Crystal & Case & Functional & Remark & Result \\
\hline
amorphous WO$_{3}$, OH coverage 4.1 nm⁻² (native WOx model) & bis(ethylbenzene)molybdenum adsorbed, 1.46 nm² cell & optB88-vdW//r²SCAN+rVV10 & not checked against measurements; an electron probably moves on adsorption; one patch of a glass that a learned potential made; the adsorbed molecule is an ion & molecular adsorption energy, E(surface + molecule) − E(surface) − E(molecule) -1.92 eV \\
bare TiN(100) & reaction [C8H17S]* + Ru(EtCp)2 → EtCp* + [C8H17S]Ru(EtCp) (Ru(EtCp)2 = bis(ethylcyclopentadienyl)ruthenium) at a full inhibitor layer of 1-octanethiol (bound by OctSH → C8H17S* + ½ H2; 5.6 per nm²), less one molecule per cell,, 1.78 nm² cell, gas at 10 Pa & transition-state theory on rev-vdW-DF2//r²SCAN+rVV10 & not checked against measurements; from a constrained structure, not a true saddle; the final products' energy is unknown; the reference layer relaxed to a lower form; with estimated vibrations & log10 of the net rate per site in s⁻¹ at 150 °C, ignoring competing reactions -92.5; log10 of the net rate per site in s⁻¹ at 250 °C, ignoring competing reactions -75.0; log10 of the net rate per site in s⁻¹ at 350 °C, ignoring competing reactions -63.1 \\
bare TiSi$_{2}$ (C54) (001) & reaction HfCp(OMe)3 → C8H13HfO3* + H* (by C-H scission; HfCp(OMe)3 = (cyclopentadienyl)trimethoxohafnium), 1.57 nm² cell & r²SCAN+rVV10 & other bonds change too; the slab has a lower form & d$_{TS}$(C–H) of the bond cleaved in the reaction 1.55 Å; TS imaginary frequency (lower bound) 1128 cm^-1; zero-point correction to the activation energy measured from the separated reactants -0.11 eV \\
OH-terminated monoclinic HfO$_{2}$($\bar{1}$11) (2.3 terminal and 2.3 bridging OH nm⁻²) & tricarbonyl(2,3-dimethylbutadiene)ruthenium adsorbed, 1.31 nm² cell & transition-state theory on rev-vdW-DF2//r²SCAN+rVV10 & not checked against measurements & Arrhenius activation energy E$_{a}$,des for desorption of the intact molecule, T = 250 °C 0.69 eV; common logarithm of k$_{des}$ in s⁻¹ for the molecularly adsorbed species leaving intact at 150 °C 10.6; common logarithm of k$_{des}$ in s⁻¹ for the molecularly adsorbed species leaving intact at 250 °C 12.2 \\
methylated amorphous SiO2 (a model of SiOCH), with 2.8 Si-CH3 and 1.4 OH per nm² & reaction O-H* + Ru(acac)2(CO)2 → O-Ru(acac)(CO)2* + Hacac (Ru(acac)2(CO)2 = bis(acetylacetonato)dicarbonylruthenium) at a full inhibitor layer of (dimethylamino)trimethylsilane (bound by SiMe3(NMe2) + H* → SiC3H9* + C2H7N; 0.7 per nm²), 1.45 nm² cell, gas at 10 Pa & transition-state theory on r²SCAN+rVV10 & not checked against measurements; from a constrained structure, not a true saddle; one patch of a glass that a learned potential made; the slab may have a lower form; the top may be a constrained point on the way into the layer; with estimated vibrations & E$_{a}$(from adsorbed state, 250 °C) in the Arrhenius rate law 1.69 eV; log10 of the forward rate constant from the adsorbed state (s⁻¹) at 250 °C -4.6; log10 of the reverse rate constant in s⁻¹ at 250 °C 8.5; log10 of the probability of reaction per gas-surface collision at 250 °C -16.2 \\
NH$_{2}$/NH-terminated amorphous Si$_{3}$N$_{4}$ (4.3 NH$_{2}$/nm², 4.3 NH/nm²) & reaction N-H* + Hf(NMe2)4 → N-Hf(NMe2)3* + HNMe2 (Hf(NMe2)4 = tetrakis(dimethylamido)hafnium) at a full inhibitor layer of pinacolborane (bound by HBpin + H* → BC6H12O2* + H2; 1.7 per nm²), less one molecule per cell,, 1.16 nm² cell, gas at 10 Pa & transition-state theory on ωB97M-V//r²SCAN+rVV10 & not checked against measurements; crowded by its periodic images; its edge-sharing tetrahedra may be unusually reactive; one patch of a glass that a learned potential made; the slab has a lower form; with estimated vibrations & log10 of the net rate per site in s⁻¹ at 150 °C, ignoring competing reactions 4.1; log10 of the net rate per site in s⁻¹ at 250 °C, ignoring competing reactions 3.5; log10 of the net rate per site in s⁻¹ at 350 °C, ignoring competing reactions 1.8 \\
hydroxylated monoclinic ZrO2(-111), with 4.5 bridging OH per nm², carrying the product of O-H* + Mo(MeCp)(CO)2(NO) → O-Mo(CO)2(NO)* + MeCpH & reaction Mo(CO)2(NO)* + H2 → Mo(CO)(NO)(H2)* + CO (with further changes of bonds, with the co-reactant's H-H bond parted), 1.33 nm² cell & HSE06-D3(BJ)//r²SCAN+rVV10 & not checked against measurements; the reference surface relaxed to a lower form & surface reaction barrier starting from the adsorbed state 0.91 eV; transition-state level, with the zero of energy at the separated reactants 0.81 eV; ΔE$_{r}$ for forming the adsorbed products from the non-interacting reactants 0.74 eV \\
Si$_{0.5}$Ge$_{0.5}$(100) surface in which each Si–Ge dimer has OH on Si and H on Ge, with the OH alternating between the two sides of the row & MoOCl4 adsorbed, 1.22 nm² cell, gas at 10 Pa & transition-state theory on rev-vdW-DF2//r²SCAN+rVV10 & not checked against measurements; an electron probably moves on adsorption; one random arrangement of the alloy & log10(equilibrium coverage) of the molecularly adsorbed species at 250 °C, as a fraction of sites and with reactions neglected 0.0 \\
bare Co(0001) & reaction C6H9* + H2O → hexyne + OH* at a full inhibitor layer of 3-hexyne (bound by hexyne → C6H9* + ½ H2; 3.4 per nm²), 1.47 nm² cell & optB88-vdW//r²SCAN+rVV10 & r2SCAN+rVV10 missed its lab check on layers' densities and losses & ΔE$_{r}$ for forming the adsorbed products from the non-interacting reactants -0.33 eV; reaction energy from the separated reactants to the separated products 0.98 eV; reaction energy for desorption of the gaseous product 1.31 eV \\
clean (0001) facet of Ru & reaction Ru(tmm)(CO)3 → Ru(tmm)(CO)2* + CO* (Ru(tmm)(CO)3 = tricarbonyl(trimethylenemethane)ruthenium) at a full inhibitor layer of butyl(dimethylamino)dimethylsilane (bound by SiMe2(nBu)(NMe2) → SiC8H20N* + ½ H2; 1.9 per nm²), 1.57 nm² cell, gas at 10 Pa & transition-state theory on rev-vdW-DF2//r²SCAN+rVV10 & not checked against measurements; from a constrained structure, not a true saddle; the inhibitors move aside, over an unknown barrier; the rate leaves out the wait in a deeper state, so may be far too fast; the top may be a constrained point on the way into the layer; with estimated vibrations & E$_{a}$(from adsorbed state, 250 °C) in the Arrhenius rate law 0.32 eV; log10 of the forward rate constant from the adsorbed state (s⁻¹) at 250 °C 8.9; log10 of the reverse rate constant in s⁻¹ at 250 °C -17.7; log10 of the probability of reaction per gas-surface collision at 250 °C -7.8 \\
amorphous Ta2O5 with 4.7 OH per nm², carrying the product of O-H* + Ru(acac)2(CO)2 → O-Ru(acac)(CO)2* + Hacac & H2 adsorbed, 1.27 nm² cell & optB88-vdW//r²SCAN+rVV10 & not checked against measurements; one patch of a glass that a learned potential made; the precursor's own reaction is doubtful; the reference surface relaxed to a lower form; the slab has a lower form & molecular adsorption energy, E(surface + molecule) − E(surface) − E(molecule) -0.12 eV \\
wurtzite-type CoO(0001) surface with a bridging OH coverage of 5.7 nm⁻² (model of the native oxide of Co) & reaction O-H* + MoO2Cl2 → O-MoO2Cl* + HCl at a full inhibitor layer of acetylacetone (enol) (bound by Hacac + OH* → C5H7O2* + H2O; 2.8 per nm²), less one molecule per cell,, 1.40 nm² cell & optB88-vdW//r²SCAN+rVV10 & not checked against measurements; other bonds change too; this method nearly closes the oxide's gap & ΔE$_{r}$ for forming the adsorbed products from the non-interacting reactants -2.96 eV; reaction energy from the separated reactants to the separated products -2.43 eV \\